DFT results

| crystal | symmetry | theory | remark | enthalpy of mixing ΔH_mix from the Cm end members MgCd4Se5 and ZnCd4Se5 [meV/atom] |
|---|---|---|---|---|
| MgZnCd8Se10 (magnesium zinc cadmium selenide) | Pm | GGA-PBEsol | doubtful: it includes the strain energy of another functional's geometry | -0.290 |